Relaxed structures from a DFT study of these cases:
- an In vacancy with added 2 H near the interface of amorphous HfO2 on amorphous In2O3
- an In vacancy near the interface of amorphous HfO2 on amorphous In2O3

They can include metastable forms and reference structures, such as a clean host or a free molecule. Learned potentials proposed many of the starting structures, and made any amorphous part.

A periodic cell (H2Hf40In51O158, net moment 1 μB), relaxed in r2SCAN:
251
Lattice="11 0 0 0 11 0 0 0 26.2338" pbc="T T T"
O 10.894 9.503 0.013
Hf 7.734 8.146 0.219
Hf 5.57 5.491 0.318
O 9.537 7.167 0.275
O 5.844 9.477 0.26
O 10.999 4.581 0.395
O 3.887 6.461 0.543
In 9.853 0.247 0.634
O 1.082 0.856 0.56
In 1.804 5.71 0.589
O 7.751 0.863 0.737
O 2.733 3.693 0.996
O 2.796 9.696 1.109
In 5.749 0.355 1.389
In 0.772 2.926 1.404
In 4.321 8.312 1.402
O 3.801 1.287 1.596
O 6.514 7.217 1.661
O 8.667 9.345 1.682
O 9.913 2.006 1.884
In 10.72 8.35 1.905
In 7.948 2.905 2.04
O 5.613 4.621 2.097
O 1.505 7.276 2.077
In 2.131 0.175 2.442
O 6.129 2.036 2.623
In 4.213 3.09 2.689
O 1.027 4.791 2.89
O 8.303 4.78 2.986
O 0.202 10.219 3.055
O 5.641 10.191 3.235
O 1.379 1.984 3.281
In 6.551 5.955 3.434
O 4.261 7.538 3.383
In 7.492 9.183 3.351
In 10.177 5.386 3.641
In 2.381 6.474 3.773
O 10.024 7.507 3.768
In 10.3 1.466 3.911
O 8.269 2.052 4.093
O 3.526 4.538 4.166
O 2.678 10.599 4.494
In 6.365 0.983 4.559
O 4.375 2.018 4.633
In 1.599 3.636 4.646
O 7.155 7.592 4.557
O 10.451 3.463 4.775
In 4.239 9.088 4.83
O 7.906 10.461 4.937
In 0.788 9.62 5.024
O 2.245 8.083 5.255
O 6.454 5.007 5.378
In 8.344 3.607 5.556
O 1.311 5.613 5.561
O 10.722 0.511 5.688
O 9.254 5.542 5.708
In 8.953 7.569 5.692
In 4.824 3.734 5.803
In 3.215 0.894 6.132
O 6.728 2.398 6.217
O 5.081 10.699 6.171
O 1.857 2.587 6.425
O 10.345 8.953 6.469
O 4.65 7.937 6.604
In 8.986 10.62 6.675
In 10.827 4.987 7.034
In 2.686 6.756 6.954
In 6.062 6.379 7.051
O 4.251 5.225 7.241
O 7.538 7.941 7.293
O 4.243 2.364 7.423
In 0.348 1.653 7.523
O 9.652 3.196 7.458
O 1.885 10.922 7.608
In 6.045 1.411 7.892
In 5.65 9.407 7.908
O 1.668 5.046 8.134
O 7.396 10.774 8.089
O 10.262 6.564 8.271
O 10.127 0.215 8.377
O 7.307 5.325 8.539
O 1.771 7.767 8.49
In 0.425 9.321 8.527
In 3.018 3.595 8.554
In 8.473 7.187 9.038
O 4.714 0.092 9.053
O 5.429 7.768 9.197
O 1.518 2.182 9.356
In 8.737 3.623 9.402
O 6.662 2.551 9.534
In 2.67 0.359 9.627
O 9.628 8.994 9.635
In 0.914 6.12 9.739
O 10.531 4.464 9.997
In 8.705 10.986 9.998
In 6.064 4.701 10.132
H 5.889 7.824 10.052
O 4.152 3.937 10.233
H 3.748 7.332 10.342
O 1.407 9.939 10.416
O 9.354 1.94 10.674
In 5.442 1.342 10.868
O 3 7.021 10.887
O 6.749 10.657 10.902
O 7.897 7.512 10.973
In 0.367 2.895 11.105
O 7.832 4.432 11.238
O 3.497 1.16 11.422
O 0.364 7.165 11.436
O 1.63 4.682 11.607
O 5.521 5.996 11.635
In 9.671 8.363 11.734
In 1.942 8.583 11.882
In 3.63 5.217 11.997
O 9.023 10.335 12.049
O 6.749 1.332 12.488
In 8.286 2.857 12.488
In 7.171 6.665 12.708
O 0.871 1.564 12.773
O 10.235 3.701 12.917
In 10.995 5.582 12.853
In 7.136 10.304 13.149
In 2.924 2.225 13.161
O 4.489 3.559 13.155
O 6.044 8.554 13.241
O 0.275 9.086 13.281
O 9.326 6.974 13.371
O 3.222 8.918 13.471
In 10.353 10.95 13.488
O 9.211 1.621 14.022
O 3.868 6.01 14.083
O 7.174 3.507 14.268
O 1.648 3.816 14.252
O 3.619 0.908 14.601
Hf 0.109 2.63 14.62
O 6.432 6.159 14.61
O 8.836 9.427 14.628
O 0.669 6.351 14.685
Hf 4.655 7.977 14.671
In 2.243 10.296 14.731
Hf 5.365 4.296 14.834
O 6.866 0.321 15.111
Hf 10.397 8.007 15.104
O 0.531 0.509 15.174
Hf 2.368 5.477 15.476
Hf 7.92 2.171 15.644
O 9.678 3.617 15.677
O 1.204 8.743 15.691
O 3.59 3.859 15.947
O 6.254 8.46 15.902
O 3.869 9.666 16.037
Hf 4.909 0.562 16.189
O 9.151 6.497 16.227
O 5.885 2.538 16.304
O 3.38 7.109 16.293
Hf 7.124 6.815 16.532
Hf 8.066 10.021 16.471
O 9.143 0.775 16.578
O 0.887 2.439 16.624
O 5.73 5.284 16.757
O 10.014 9.255 16.87
Hf 9.387 4.713 17.299
Hf 2.324 8.485 17.338
Hf 0.11 0.745 17.394
O 1.719 5.04 17.353
O 8.057 3.186 17.507
O 6.259 10.706 17.484
O 3.645 1.121 17.616
Hf 2.573 3.114 17.646
O 7.843 8.331 17.815
O 1.504 10.361 17.871
Hf 6.255 3.916 18.043
O 0.69 7.463 18.12
O 7.664 5.574 18.289
O 4.403 3.384 18.571
O 10.609 4.438 18.796
Hf 9.947 8.587 18.817
O 8.502 10.355 18.807
O 10.088 1.541 19.032
O 1.506 1.642 18.959
Hf 6.587 9.649 19.124
O 3.19 9.009 19.172
Hf 2.925 0.118 19.36
Hf 1.215 5.813 19.355
O 5.841 7.807 19.367
O 2.133 3.875 19.628
O 3.16 6.239 19.571
O 9.082 7.161 19.911
O 4.967 10.688 19.912
Hf 0.245 2.908 20.126
O 6.128 4.44 20.109
Hf 7.155 6.378 20.227
O 10.514 9.881 20.249
Hf 8.956 0.572 20.417
Hf 4.091 3.638 20.532
Hf 4.034 7.647 20.504
O 7.212 1.774 20.585
O 0.522 7.403 20.641
O 3.674 1.671 20.791
O 7.2 10.215 21.054
O 0.298 4.893 21.188
O 1.946 10.72 21.21
O 9.594 2.461 21.337
O 8.437 5.108 21.304
Hf 5.632 0.748 21.528
O 5.491 6.641 21.522
Hf 0.861 9.075 21.728
Hf 7.454 3.46 21.833
Hf 9.918 6.505 21.838
O 1.104 2.446 21.989
O 3.208 4.705 21.984
O 7.814 7.573 21.993
O 2.8 8.037 22.047
O 5.38 2.821 22.159
O 9.341 0.098 22.369
O 10.027 8.501 22.639
O 4.274 10.898 22.73
Hf 2.492 1.043 22.813
Hf 8.062 9.537 22.881
Hf 1.333 4.428 23.019
O 6.473 4.759 23.208
O 0.657 6.439 23.214
Hf 10.251 1.76 23.276
Hf 6.512 6.781 23.387
O 6.803 0.297 23.515
O 8.229 2.752 23.509
Hf 4.452 4.382 23.619
O 6.18 8.81 23.647
O 0.836 0.572 23.82
O 3.004 2.805 23.816
O 1.173 9.017 23.819
O 9.213 6.267 23.901
O 10.769 3.63 24
O 4.588 6.416 23.995
Hf 2.643 7.294 24.011
O 2.514 5.215 24.505
Hf 5.051 10.292 24.537
Hf 10.487 7.857 24.686
O 8.602 9.006 24.799
O 3.163 0.42 24.863
O 3.542 8.899 24.919
O 9.386 1.102 25.015
Hf 7.456 1.747 25.1
In 9.414 4.72 25.309
O 6.908 6.553 25.436
O 4.986 3.878 25.519
Hf 1.797 10.086 25.546
O 5.504 1.124 25.579
O 1.292 7.363 25.607
In 3.55 2.235 25.878
O 7.858 3.578 26.175

A periodic cell (H2Hf40In51O158, charge -1), relaxed in r2SCAN:
251
Lattice="11 0 0 0 11 0 0 0 26.2338" pbc="T T T"
O 10.892 9.497 0.012
Hf 5.452 5.545 0.239
Hf 7.715 8.177 0.2
O 5.851 9.498 0.218
O 9.52 7.176 0.266
O 10.974 4.583 0.377
O 1.081 0.845 0.538
In 9.841 0.238 0.6
O 3.804 6.538 0.568
O 7.738 0.86 0.717
In 1.744 5.741 0.672
O 2.709 3.704 0.97
O 2.803 9.691 1.112
In 5.734 0.372 1.355
In 0.757 2.921 1.376
In 4.358 8.353 1.481
O 3.78 1.292 1.563
O 6.455 7.315 1.681
O 8.647 9.349 1.674
O 9.908 1.99 1.836
In 10.67 8.372 1.923
In 7.94 2.877 1.995
O 5.543 4.662 2.013
O 1.446 7.315 2.14
In 2.125 0.171 2.434
O 6.095 2.062 2.589
In 4.176 3.106 2.649
O 1.002 4.8 2.847
O 8.284 4.764 2.903
O 0.175 10.234 3.071
O 5.6 10.153 3.149
O 1.365 1.98 3.251
In 7.436 9.114 3.327
In 6.542 5.919 3.362
O 4.209 7.528 3.437
In 10.143 5.367 3.619
O 9.931 7.481 3.737
In 2.334 6.473 3.815
In 10.281 1.409 3.856
O 8.245 1.988 4.03
O 3.464 4.524 4.137
In 6.327 0.941 4.504
O 7.098 7.525 4.547
O 2.657 10.567 4.469
O 4.321 1.992 4.575
In 1.534 3.63 4.633
O 10.396 3.424 4.673
In 4.198 9.05 4.889
O 7.878 10.415 4.884
In 0.787 9.637 5.058
O 6.413 4.936 5.273
O 2.222 8.069 5.325
In 8.32 3.543 5.497
O 1.2 5.601 5.537
O 10.698 0.509 5.667
In 4.765 3.703 5.749
O 9.204 5.491 5.676
In 8.94 7.532 5.679
In 3.187 0.889 6.092
O 6.667 2.377 6.13
O 5.071 10.675 6.083
O 1.808 2.573 6.398
O 10.331 8.928 6.448
In 8.98 10.606 6.623
O 4.63 7.922 6.711
In 6.06 6.325 6.885
In 2.612 6.724 7.002
In 10.723 4.97 7.084
O 4.191 5.221 7.14
O 7.507 7.928 7.185
O 4.196 2.361 7.387
O 9.575 3.118 7.374
In 0.335 1.618 7.526
O 1.877 10.887 7.535
In 6.009 1.41 7.819
In 5.747 9.392 7.847
O 7.411 10.823 7.989
O 1.608 5.054 8.111
O 10.071 6.529 8.304
O 10.131 0.154 8.363
In 2.975 3.606 8.531
O 7.137 5.347 8.477
O 1.664 7.707 8.544
In 0.358 9.288 8.554
O 4.722 0.031 8.933
In 8.226 7.233 9.08
O 1.541 2.14 9.333
In 8.693 3.467 9.35
O 6.061 8.092 9.446
In 2.7 0.325 9.545
O 6.632 2.468 9.482
In 0.725 6.072 9.734
O 9.569 8.946 9.664
O 10.55 4.283 9.778
In 8.682 10.901 10.006
In 6.045 4.647 10.147
O 4.075 4.079 10.181
H 6.246 8.739 10.173
O 1.415 9.947 10.379
O 9.358 1.847 10.664
In 5.62 1.019 10.8
H 4.132 7.436 10.786
O 6.795 10.299 10.8
O 3.231 7.157 11.016
In 0.347 2.875 11.093
O 7.849 4.293 11.105
O 8.233 7.144 11.113
O 3.626 1.048 11.312
O 1.584 4.729 11.538
O 0.462 7.165 11.477
O 5.583 5.87 11.747
In 9.762 8.348 11.787
In 1.998 8.629 11.868
In 3.598 5.245 11.993
O 9.051 10.303 12.092
O 6.668 1.389 12.537
In 8.231 2.815 12.469
O 0.984 1.651 12.775
In 7.166 6.735 12.767
O 10.21 3.716 12.856
In 3.05 2.101 13.01
In 0.071 5.575 12.958
In 7.086 10.371 13.029
O 4.404 3.598 13.177
O 6.068 8.575 13.272
O 0.374 9.156 13.305
O 9.448 7.022 13.505
O 3.269 8.954 13.489
In 10.259 10.894 13.631
O 9.23 1.657 14.016
O 3.907 6.042 14.126
O 7.182 3.575 14.28
O 1.545 4.005 14.27
O 3.635 0.898 14.582
Hf 0.144 2.667 14.581
O 6.473 6.196 14.653
Hf 4.658 8.015 14.712
O 8.882 9.435 14.688
In 2.229 10.302 14.71
Hf 5.359 4.332 14.815
O 0.736 6.445 14.753
O 6.886 0.337 15.127
O 0.544 0.541 15.174
Hf 10.42 8.004 15.169
Hf 2.396 5.51 15.509
Hf 7.917 2.201 15.617
O 9.701 3.651 15.662
O 1.216 8.8 15.743
O 3.579 3.859 15.945
O 6.261 8.486 15.945
O 3.869 9.696 16.058
Hf 4.919 0.581 16.177
O 5.882 2.561 16.295
O 9.18 6.532 16.291
O 3.412 7.149 16.335
Hf 8.068 10.062 16.489
O 9.147 0.813 16.57
O 0.898 2.454 16.611
Hf 7.131 6.834 16.554
O 5.718 5.304 16.759
O 10.046 9.354 16.935
Hf 9.4 4.716 17.293
Hf 0.113 0.746 17.378
O 1.743 5.065 17.385
Hf 2.343 8.518 17.361
O 8.057 3.204 17.49
O 6.249 10.726 17.494
O 3.65 1.139 17.611
Hf 2.574 3.121 17.634
O 7.864 8.352 17.838
O 1.523 10.385 17.904
Hf 6.252 3.928 18.028
O 0.696 7.486 18.139
O 7.657 5.58 18.295
O 4.404 3.394 18.57
O 10.617 4.445 18.797
Hf 9.95 8.602 18.827
O 8.477 10.392 18.813
O 10.095 1.544 19.025
O 1.509 1.659 18.957
Hf 6.578 9.662 19.124
O 3.199 9.015 19.213
Hf 2.929 0.137 19.359
Hf 1.224 5.824 19.36
O 5.842 7.812 19.393
O 2.134 3.882 19.636
O 3.172 6.238 19.603
O 9.098 7.146 19.911
O 4.968 10.717 19.904
Hf 0.25 2.915 20.116
O 6.128 4.45 20.109
Hf 7.158 6.385 20.225
O 10.5 9.886 20.267
Hf 8.954 0.587 20.407
Hf 4.084 3.65 20.523
Hf 4.04 7.646 20.539
O 7.206 1.78 20.574
O 0.536 7.413 20.666
O 3.661 1.685 20.8
O 7.186 10.218 21.055
O 0.3 4.907 21.189
O 1.943 10.72 21.209
O 9.59 2.476 21.322
O 8.433 5.117 21.314
Hf 5.629 0.755 21.527
O 5.499 6.636 21.564
Hf 0.862 9.082 21.746
Hf 7.452 3.463 21.816
Hf 9.915 6.515 21.835
O 1.094 2.451 21.987
O 3.207 4.717 21.982
O 7.82 7.59 21.976
O 2.804 8.016 22.087
O 5.378 2.827 22.154
O 9.33 0.108 22.36
O 10.025 8.511 22.649
O 4.268 10.889 22.714
Hf 2.488 1.041 22.802
Hf 8.058 9.543 22.869
Hf 1.323 4.433 23.019
O 6.486 4.744 23.219
Hf 10.247 1.764 23.258
O 0.606 6.426 23.254
Hf 6.574 6.758 23.404
O 6.793 0.286 23.497
O 8.223 2.732 23.481
Hf 4.454 4.379 23.6
O 6.19 8.788 23.654
O 0.826 0.562 23.795
O 2.997 2.805 23.803
O 1.172 9.001 23.836
O 9.133 6.284 23.888
O 10.751 3.635 23.991
O 4.643 6.388 24.101
Hf 2.652 7.284 24.053
O 2.523 5.217 24.479
Hf 5.05 10.281 24.523
Hf 10.478 7.857 24.693
O 3.153 0.413 24.846
O 8.601 9.027 24.798
O 3.544 8.902 24.916
O 9.379 1.09 24.99
Hf 7.451 1.743 25.075
In 9.391 4.732 25.295
O 5.493 1.132 25.546
O 4.96 3.874 25.505
O 6.916 6.544 25.476
O 1.281 7.353 25.624
Hf 1.802 10.08 25.554
In 3.531 2.236 25.856
O 7.872 3.542 26.134

A periodic cell (H2Hf40In51O158, charge +4, net moment 1 μB), relaxed in r2SCAN:
251
Lattice="11 0 0 0 11 0 0 0 26.2338" pbc="T T T"
O 10.86 9.481 0.028
Hf 5.461 5.463 0.243
Hf 7.708 8.181 0.245
O 5.832 9.485 0.235
O 9.506 7.188 0.309
O 10.946 4.539 0.431
O 1.071 0.794 0.538
In 9.765 0.199 0.627
In 1.788 5.623 0.558
O 3.826 6.473 0.617
O 7.706 0.875 0.723
O 2.687 3.65 0.978
In 0.728 2.802 1.24
O 2.705 9.588 1.199
In 5.746 0.348 1.399
In 4.379 8.335 1.43
O 3.79 1.263 1.603
O 8.613 9.395 1.721
O 6.524 7.388 1.811
O 9.88 1.952 1.869
In 10.607 8.413 1.94
In 7.927 2.869 2.012
O 5.595 4.612 2.023
O 1.408 7.242 2.115
In 2.115 0.182 2.465
O 6.128 2.009 2.671
In 4.229 3.067 2.704
O 8.321 4.792 2.791
O 1.062 5.098 2.861
O 0.187 10.24 3.082
O 1.351 2.071 3.192
O 5.58 10.151 3.207
In 6.603 5.875 3.36
O 4.212 7.58 3.409
In 7.373 9.061 3.376
In 10.106 5.396 3.59
O 9.917 7.514 3.74
In 10.303 1.509 3.901
In 2.453 6.509 3.853
O 8.277 2.086 4.147
O 3.543 4.53 4.146
O 2.62 10.675 4.521
In 6.366 0.957 4.618
In 1.636 3.663 4.595
O 4.374 2.022 4.68
O 10.502 3.549 4.72
O 7.085 7.454 4.664
In 4.172 9.153 4.812
O 7.87 10.384 4.946
In 0.761 9.697 5.07
O 6.466 4.846 5.28
O 2.208 8.143 5.287
O 1.393 5.628 5.58
O 10.684 0.591 5.71
In 8.322 3.554 5.654
O 9.193 5.549 5.661
In 8.99 7.608 5.689
In 4.808 3.68 5.88
O 5.072 10.684 6.089
In 3.228 0.921 6.184
O 6.723 2.291 6.345
O 1.871 2.626 6.374
O 10.311 9.024 6.497
O 4.633 7.927 6.582
In 6.141 6.419 6.679
In 8.954 10.692 6.686
In 10.854 4.988 6.904
In 2.681 6.817 6.992
O 4.296 5.282 7.205
O 7.47 8.039 7.263
In 0.382 1.73 7.534
O 9.657 3.282 7.489
O 4.211 2.376 7.583
O 1.883 0.026 7.656
In 5.658 9.384 7.795
In 6.005 1.376 8.104
O 10.239 6.554 8.128
O 1.642 5.088 8.177
O 7.43 10.756 8.203
O 10.13 0.306 8.408
O 7.304 5.511 8.487
O 1.7 7.85 8.495
In 3.094 3.756 8.642
In 0.485 9.516 8.575
In 8.55 7.347 8.92
O 4.713 10.893 8.923
O 1.542 2.324 9.35
In 8.558 3.804 9.366
O 5.361 7.901 9.375
O 6.818 2.604 9.512
In 2.862 0.519 9.638
In 0.759 6.21 9.659
O 9.643 9.044 9.665
In 8.67 0.153 9.989
In 6.008 5.905 10.056
O 4.412 4.455 10.16
O 10.266 4.663 10.22
H 3.566 7.47 10.206
H 5.513 8.35 10.22
O 1.509 10.147 10.441
O 9.347 2.077 10.696
O 2.899 7.103 10.812
O 7.874 7.27 10.908
In 0.338 2.981 11.022
In 5.486 2.833 11.143
O 3.686 1.726 11.184
O 6.687 0.242 11.283
O 0.31 7.212 11.412
O 7.28 4.424 11.461
O 1.64 4.703 11.543
In 9.562 8.328 11.713
In 1.866 8.659 11.803
O 5.391 6.505 11.931
In 3.581 5.4 11.985
O 9.023 10.345 11.983
O 6.722 1.426 12.239
In 8.388 2.915 12.478
O 0.87 1.601 12.707
In 7.323 6.243 12.746
In 0.047 5.611 12.798
O 4.558 3.641 13.036
O 10.245 3.756 12.96
In 2.919 2.257 13.077
In 7.322 10.475 13.248
O 0.286 9.082 13.256
O 9.279 6.945 13.352
O 3.219 8.892 13.398
In 10.454 10.977 13.381
O 6.264 8.658 13.776
O 9.208 1.581 13.976
O 3.631 6.029 14.031
O 1.663 3.805 14.202
O 7.188 3.472 14.251
O 3.657 0.9 14.487
Hf 0.123 2.624 14.604
O 6.26 6.119 14.583
Hf 4.417 7.849 14.609
O 8.956 9.535 14.603
O 0.615 6.327 14.705
In 2.261 10.31 14.709
Hf 5.357 4.184 14.896
O 6.91 0.377 15.072
O 0.57 0.535 15.137
Hf 10.397 8.013 15.103
O 6.459 8.582 15.267
Hf 2.287 5.409 15.486
Hf 7.963 2.166 15.661
O 9.669 3.556 15.696
O 1.183 8.797 15.707
O 3.573 3.807 15.904
O 3.897 9.62 15.993
O 9.055 6.382 16.139
Hf 4.894 0.572 16.166
O 5.884 2.533 16.262
O 3.381 7.091 16.257
Hf 7.111 6.721 16.433
Hf 8.108 10.024 16.469
O 9.208 0.744 16.589
O 0.915 2.484 16.594
O 5.714 5.218 16.744
O 9.821 8.886 16.92
Hf 9.364 4.685 17.317
Hf 0.149 0.819 17.416
O 1.768 5.022 17.387
Hf 2.351 8.506 17.353
O 6.3 10.828 17.427
O 3.564 1.062 17.538
O 8.048 3.152 17.535
O 7.168 8.39 17.454
Hf 2.588 3.087 17.672
O 1.343 10.277 17.977
Hf 6.267 3.901 18.091
O 0.808 7.419 18.112
O 7.639 5.594 18.244
O 4.423 3.308 18.571
O 10.621 4.447 18.784
O 8.523 10.155 18.765
O 1.505 1.647 18.941
O 10.075 1.528 19.02
Hf 10.198 8.594 18.966
Hf 6.525 9.677 19.078
O 3.237 9.009 19.157
Hf 2.914 0.111 19.408
Hf 1.26 5.789 19.372
O 5.836 7.868 19.525
O 2.141 3.857 19.635
O 3.196 6.22 19.622
O 9.001 7.291 19.804
O 4.962 10.764 19.86
Hf 0.222 2.912 20.139
O 6.114 4.471 20.102
Hf 7.13 6.413 20.26
Hf 8.933 0.53 20.401
O 10.524 9.973 20.371
Hf 4.083 3.64 20.538
O 7.199 1.784 20.552
O 0.446 7.495 20.591
Hf 4.034 7.637 20.585
O 3.636 1.674 20.805
O 7.187 10.217 21.01
O 0.305 4.925 21.17
O 1.973 10.685 21.209
O 9.575 2.45 21.314
O 8.458 5.123 21.258
Hf 5.632 0.758 21.531
O 5.466 6.605 21.6
Hf 7.474 3.462 21.81
Hf 0.86 9.102 21.831
Hf 9.889 6.532 21.861
O 1.086 2.456 21.98
O 3.193 4.696 21.994
O 7.816 7.543 21.996
O 5.379 2.831 22.134
O 2.753 8.008 22.097
O 9.257 0.121 22.367
O 10.001 8.514 22.677
O 4.255 10.887 22.711
Hf 2.484 1.044 22.814
Hf 8.021 9.54 22.88
Hf 1.306 4.424 23.018
O 6.496 4.74 23.219
O 0.593 6.433 23.219
Hf 10.225 1.742 23.265
Hf 6.55 6.751 23.448
O 6.762 0.281 23.484
O 8.214 2.728 23.481
Hf 4.457 4.357 23.594
O 6.153 8.783 23.627
O 0.797 0.512 23.729
O 3 2.786 23.815
O 9.134 6.265 23.916
O 1.16 8.973 23.891
O 10.751 3.618 24.004
O 4.619 6.357 24.119
Hf 2.637 7.272 24.074
O 2.485 5.199 24.509
Hf 5.027 10.274 24.522
Hf 10.448 7.847 24.729
O 8.562 9.012 24.81
O 3.121 0.379 24.863
O 9.365 1.095 25.012
O 3.534 8.868 24.972
Hf 7.427 1.744 25.078
In 9.376 4.69 25.308
O 4.955 3.827 25.494
O 6.875 6.561 25.53
O 5.477 1.099 25.562
O 1.26 7.306 25.647
Hf 1.789 10.044 25.603
In 3.549 2.194 25.87
O 7.829 3.543 26.139

A periodic cell (H2Hf40In51O158, charge -1), relaxed in r2SCAN:
251
Lattice="11 0 0 0 11 0 0 0 26.2338" pbc="T T T"
O 10.902 9.519 0.019
Hf 7.721 8.226 0.208
O 5.878 9.526 0.19
Hf 5.481 5.576 0.294
O 9.526 7.19 0.257
O 0.005 4.623 0.401
In 9.849 0.264 0.611
O 1.09 0.859 0.552
O 3.857 6.595 0.635
O 7.747 0.897 0.722
In 1.783 5.789 0.683
O 2.727 3.746 0.988
O 2.854 9.704 1.115
In 5.744 0.402 1.342
In 0.776 2.945 1.389
O 3.791 1.329 1.576
In 4.434 8.411 1.594
O 6.514 7.371 1.746
O 8.691 9.384 1.667
O 9.918 2.024 1.853
In 10.693 8.379 1.944
In 7.955 2.943 2.02
O 5.593 4.704 2.065
O 1.488 7.336 2.177
In 2.151 0.173 2.445
O 6.112 2.089 2.583
In 4.199 3.158 2.654
O 1.029 4.814 2.875
O 8.272 4.823 2.952
O 5.613 10.12 3.063
O 0.221 10.214 3.08
O 1.376 1.979 3.25
In 7.464 9.117 3.311
In 6.51 5.975 3.473
O 4.297 7.535 3.537
In 10.16 5.353 3.631
O 9.951 7.465 3.753
In 10.293 1.444 3.878
In 2.393 6.496 3.852
O 8.267 2.075 4.042
O 3.524 4.591 4.15
In 6.344 0.987 4.45
O 2.703 10.533 4.457
O 4.303 2.088 4.559
In 1.618 3.63 4.614
O 7.133 7.598 4.62
O 10.463 3.439 4.727
O 7.934 10.494 4.784
In 4.288 9.049 5.038
In 0.843 9.617 5.066
O 6.448 4.987 5.396
O 2.284 8.061 5.394
O 10.698 0.462 5.646
In 8.323 3.56 5.563
O 1.318 5.58 5.598
O 9.279 5.453 5.727
In 8.95 7.469 5.71
In 4.824 3.688 5.814
O 5.105 10.85 5.937
In 3.184 0.912 6.032
O 6.677 2.361 6.151
O 1.809 2.518 6.35
O 10.371 8.863 6.444
In 8.991 10.517 6.555
O 4.712 7.992 6.838
In 10.861 4.815 7.028
In 2.691 6.69 7.049
In 6.048 6.289 7.141
O 4.221 5.151 7.208
O 9.653 3.019 7.385
O 7.642 7.713 7.382
In 0.343 1.536 7.492
O 4.234 2.262 7.482
O 1.848 10.826 7.463
In 5.986 1.045 7.608
O 7.404 10.476 7.896
O 1.704 4.902 8.164
O 10.399 6.501 8.197
O 10.124 0.022 8.337
O 7.452 5.021 8.497
In 5.877 9.018 8.513
In 0.351 9.114 8.527
In 3.164 3.575 8.687
O 1.833 7.659 8.655
O 4.637 10.776 8.874
In 8.59 6.881 9.061
O 5.667 7.073 9.229
O 6.929 1.855 9.322
O 1.536 2.116 9.303
In 8.575 3.316 9.303
In 2.625 0.244 9.446
In 0.855 5.941 9.736
O 9.567 8.77 9.715
O 10.39 4.279 9.852
In 8.627 10.756 9.864
O 4.39 4.254 10.208
In 6.213 5.294 10.222
O 1.353 9.897 10.345
O 6.676 9.934 10.417
H 3.926 7.313 10.509
In 5.564 0.862 10.567
O 9.362 1.655 10.676
In 0.274 2.807 11.02
O 3.61 1.124 11.121
O 8.204 6.682 11.102
O 7.594 3.963 11.19
O 3.27 7.093 11.194
O 1.706 4.588 11.424
O 0.442 7.051 11.431
In 9.622 8.106 11.787
In 1.863 8.586 11.853
In 3.687 5.172 12.013
O 8.786 10.049 12.124
In 8.067 2.276 12.308
O 5.822 5.808 12.251
O 6.478 0.898 12.419
H 5.801 6.783 12.466
In 6.756 9.834 12.561
O 1.015 1.803 12.729
O 10.008 3.831 12.822
In 3.087 2.042 12.907
In 8.067 5.318 12.888
In 0.343 5.427 12.907
O 4.378 3.577 13.197
O 5.684 8.3 13.157
O 0.121 9.031 13.231
O 9.58 6.732 13.479
O 3.039 9.05 13.471
In 9.94 10.676 13.779
O 9.212 1.603 13.927
O 7.16 3.42 13.974
O 4.035 6.028 14.222
O 1.444 4.064 14.277
O 3.613 0.909 14.54
Hf 0.087 2.629 14.542
O 1.018 6.57 14.535
O 7.075 5.83 14.727
Hf 4.429 8.081 14.735
In 2.112 10.393 14.736
Hf 5.42 4.372 14.787
O 8.927 9.242 15.015
O 0.419 0.528 15.056
Hf 10.496 7.811 15.061
O 6.912 0.482 15.3
Hf 2.436 5.483 15.542
Hf 7.901 2.29 15.573
O 9.652 3.692 15.608
O 6.072 8.311 15.842
O 1.041 8.878 15.79
O 3.568 3.846 15.922
O 3.756 9.75 16.016
Hf 4.908 0.625 16.132
O 5.877 2.741 16.184
O 3.269 7.2 16.332
O 9.396 6.579 16.376
O 9.188 1.005 16.497
O 0.919 2.432 16.513
Hf 7.197 6.881 16.46
Hf 8.106 10.26 16.64
O 5.647 5.459 16.696
Hf 9.394 4.726 17.291
Hf 0.075 0.75 17.434
O 1.701 5.067 17.374
Hf 2.304 8.611 17.364
O 10.118 9.868 17.353
O 6.027 10.512 17.401
O 7.986 3.271 17.468
O 3.703 1.226 17.604
Hf 2.553 3.11 17.617
O 7.961 8.471 17.802
O 1.647 10.496 17.852
Hf 6.196 4.074 17.97
O 0.712 7.514 18.131
O 7.646 5.661 18.23
O 4.376 3.499 18.549
O 10.598 4.458 18.798
O 8.139 10.783 18.764
O 1.498 1.703 18.943
Hf 10.044 8.555 18.862
O 10.089 1.579 19.05
Hf 6.482 9.714 19.132
O 3.21 9.051 19.205
Hf 2.939 0.196 19.365
Hf 1.22 5.834 19.362
O 5.841 7.825 19.381
O 2.114 3.912 19.636
O 3.162 6.25 19.608
O 9.061 7.153 19.923
O 4.948 10.803 19.919
Hf 0.237 2.95 20.135
O 6.117 4.518 20.077
Hf 7.142 6.424 20.223
O 10.37 9.915 20.269
Hf 8.885 0.662 20.41
Hf 4.072 3.717 20.518
Hf 4.025 7.668 20.535
O 7.168 1.857 20.643
O 0.483 7.497 20.615
O 3.644 1.754 20.802
O 7.142 10.252 21.082
O 0.293 4.965 21.181
O 1.9 10.773 21.182
O 9.571 2.527 21.331
O 8.415 5.157 21.332
Hf 5.617 0.817 21.566
O 5.482 6.682 21.566
Hf 9.885 6.56 21.845
Hf 0.834 9.14 21.758
Hf 7.426 3.526 21.86
O 1.084 2.509 21.996
O 3.189 4.765 21.99
O 7.806 7.625 21.991
O 2.763 8.066 22.052
O 5.345 2.905 22.173
O 9.296 0.164 22.373
O 10.009 8.555 22.655
O 4.237 10.935 22.719
Hf 2.47 1.092 22.813
Hf 8.045 9.591 22.866
Hf 1.309 4.481 23.029
O 0.615 6.485 23.233
Hf 10.228 1.81 23.265
O 6.467 4.803 23.251
Hf 6.539 6.819 23.414
O 6.768 0.347 23.507
O 8.213 2.783 23.505
Hf 4.433 4.429 23.62
O 6.175 8.846 23.644
O 0.805 0.603 23.773
O 2.98 2.848 23.822
O 1.162 9.049 23.832
O 9.148 6.326 23.9
O 10.739 3.689 24.001
Hf 2.635 7.329 24.031
O 4.604 6.452 24.069
O 2.506 5.262 24.496
Hf 5.04 10.322 24.532
Hf 10.475 7.907 24.701
O 8.6 9.07 24.803
O 3.136 0.453 24.86
O 3.537 8.942 24.883
O 9.38 1.139 25.006
Hf 7.452 1.792 25.099
In 9.409 4.801 25.337
O 4.951 3.936 25.529
O 6.89 6.608 25.488
O 5.485 1.183 25.555
O 1.296 7.403 25.63
Hf 1.822 10.087 25.584
In 3.531 2.27 25.872
O 7.877 3.601 26.16
